SnGe6Se8 in R-3; r2SCAN+rVV10; bulk elastic modulus 27 GPa
Sc4 Y1 Zn5 in P4/mmm, tetragonal; r²SCAN; volume-normalized absorption cross section of a small nanosphere in water (400–700 nm) 17 μm²/μm³; volume-normalized absorption cross section of a small nanosphere in water (700–1350 nm) 6.9 μm²/μm³
La2IrCu in Amm2; r²SCAN; enthalpy of formation -0.50 eV/atom
Au2 La3 Mg3 Pd1 in P-62m, hexagonal; r²SCAN; bandgap calculated with spin–orbit coupling (SOC) 0.00 eV
O12 P3 Ti2 V1 in R-3c, rhombohedral; r2SCAN+U; average Bader volume of Ti 7.3 Å^3; average Bader volume of V 12.0 Å^3; average Bader volume of P 2.8 Å^3; average Bader volume of O 15.3 Å^3
Cl2 Co1 F4 K2 in C2/m, monoclinic; HSE; calculated band gap 2.68 eV
skutterudite Sn3Ir2Te3; r2SCAN+rVV10; energy separation between the two highest valence bands 0.77 eV
Ga2 Ge1 Sr2 in C2/m, monoclinic; r²SCAN; mean net atomic charge of Sr from Bader analysis 1.33 e; mean net atomic charge of Ga from Bader analysis -0.76 e; mean net atomic charge of Ge from Bader analysis -1.15 e
Ca8Bi5S in I-4; r2SCAN+rVV10; Fermi-level DOS including spin-orbit effects 0.32 per eV per atom
Hf1 Ir2 Sc3 in Pmc2_1, orthorhombic; r²SCAN; dNN(Hf–Ir) 2.62 Å; dNN(Sc–Ir) 2.66 Å
Co1 Ir3 La2 P4 in P-4m2, tetragonal; r²SCAN; enthalpy of formation -1.09 eV/atom
LaY4Sb5 in Immm; r2SCAN+rVV10; average Bader volume of La 23.2 Å^3; average Bader volume of Y 17.1 Å^3; average Bader volume of Sb 42.9 Å^3
Al1 Li1 Mn1 O4 in Imma, orthorhombic; r2SCAN+U; zz component of the Li electric-field-gradient tensor in its principal axis system -0.055 ×10²¹ V/m²; asymmetry parameter η of the Li EFG tensor 0.69; magnitude of CQ(Li) 0.053 MHz; highest zero-field quadrupole resonance frequency of the Li nuclei 0.029 MHz; zz component of the Mn electric-field-gradient tensor in its principal axis system -3.35 ×10²¹ V/m²; asymmetry parameter η of the Mn EFG tensor 0.48
Ba2Zn3InGa4 in P-4m2; r²SCAN; density of states at the Fermi level 0.36 per eV per atom
P2 Ru1 Sc6 in P-62m, hexagonal; r²SCAN; Curie-Weiss temperature θCW 221 K
Al1 Cs1 O8 Se2 in C2/m, monoclinic; HSE; calculated band gap 5.62 eV
Ca2 Mo1 N3 in P-1, triclinic; r²SCAN; stiffness matrix element C44 50.8 GPa; stiffness matrix element C55 29.3 GPa; stiffness matrix element C66 49.1 GPa; stiffness matrix element C14 -0.3 GPa; stiffness matrix element C15 -5.4 GPa; stiffness matrix element C16 -9.6 GPa
Ru12 Si7 Zr2 in P-6, hexagonal; r²SCAN; density of states at the Fermi level 0.77 per eV per atom
Be8 Mo3 Re1 in P3m1, trigonal; r²SCAN; optical reflectivity R at 450 nm 57 %; optical reflectivity R at 550 nm 58 %; optical reflectivity R at 633 nm 59 %; optical reflectivity R at 650 nm 58 %
Ti4Mn3Ru in P4/mmm; r²SCAN; magnetic moment on the ruthenium atom 0.14 Bohr magnetons
Pd2 Sn4 Sr1 in Pnma, orthorhombic; r²SCAN; plasma energy 3.34 eV; rms Fermi velocity ⟨v_F²⟩^(1/2) 4.96 ×10⁵ m/s; electrical resistivity times electron MFP 23.8 ×10⁻¹⁶ Ω m²; ħω_p,min 2.83 eV; largest principal plasma frequency 4.05 eV; resistivity scaling figure of merit ρλ for the best axis 17.3 ×10⁻¹⁶ Ω m²
Al1 Pt3 Sc2 in R-3m, rhombohedral; r²SCAN; interband ε2 at 3 eV 16; interband ε2 at 5 eV 6.3
La2 Ni4 Rh1 Si3 in P-4m2, tetragonal; r²SCAN; La 5d partial density of states at the Fermi level per eV per La atom 0.60; La 4f partial density of states at the Fermi level per eV per La atom 0.093; Ni 3d partial density of states at the Fermi level per eV per Ni atom 0.79; Rh 4d partial density of states at the Fermi level per eV per Rh atom 1.29; Si 3p partial density of states at the Fermi level per eV per Si atom 0.51
Am1 Mn1 O1 Te2 in C2/m, monoclinic; r²SCAN; n(Mn 3d) per atom summed over filled states 5.4; centroid of the occupied Mn 3d PDOS (EF = 0) -3.54 eV; n(Am 6d) per atom summed over filled states 1.6; centroid of the occupied Am 6d PDOS (EF = 0) -4.54 eV; n(Am 5f) per atom summed over filled states 6.5; centroid of the occupied Am 5f PDOS (EF = 0) -0.67 eV